[ωB97X-D3(BJ)] gaseous ZrPh(OMe)3⁺, doublet, rearranged, cation of: trimethoxo(phenyl)zirconium: Zr partial atomic charge (Hirshfeld) = 0.79 e, Hirshfeld spin population ρ_spin(Zr) = 0.01
[r2SCAN meta-GGA] amorphous In-Ga-O with In:Ga = 1:2, O atom (bonded to 2 In and 2 Ga; 2.80 Å from the defect) at an O vacancy holding one H (charge +1; as H on metal; the missing O was bonded to 2 In and 1 Ga; nearest metals Ga at 1.7 Å, In at 2.1 Å, In at 2.3 Å, Ga at 3.4 Å and Ga at 3.5 Å) (remark: not checked against measurements; a learned potential made the glass; without the cell's charged background, about 0.2 eV higher per unit of positive charge; with the core hole its sign may differ): initial-state oxygen 1s core-electron binding energy minus its mean value in the film without defects = 0.53 eV, initial-state ΔBE(O 1s) vs. the same atom without the defect = 0.38 eV